Simulation summary

crystal; system; functional; remark; areal density of contacts from the film's Nb to the electrode's O [per nm²]; shortest length of contacts from the film's Nb to the electrode's O [Å]; mean length of contacts from the film's Nb to the electrode's O [Å]; areal density of contacts from the film's O to the electrode's Sr [per nm²]; shortest length of contacts from the film's O to the electrode's Sr [Å]; mean length of contacts from the film's O to the electrode's Sr [Å]
shorted PbTiO3 FeCAP (P4mm phase, (001) orientation) with SrO-terminated SrRuO3(001) on both sides; 17 cation planes thick, ending in TiO2, cubic perovskite SrRuO3 strained to fit the film, abrupt single-domain model, with Nb in place of all the outermost cations at its top interface, polarized away from the top interface, reached by spontaneous reversal from the opposite polarity, at the interface that the polarization points away from; r2SCAN+rVV10; "not checked against measurements; the film reconstructed here"; 6.6; 2.04; 2.04; 26.6; 2.82; 2.82